DFT results

SrCa₂PbTeSe₃ (space group Pm, monoclinic) by hybrid DFT (HSE06) → unit cell dimension a 7.582 Å, unit cell dimension b 4.373 Å, c-axis lattice parameter 7.618 Å, mass per unit volume 5.151 g/cc, mean nearest-neighbour (NN) spacing 3.039 Å, β (conventional cell) 109.3 degrees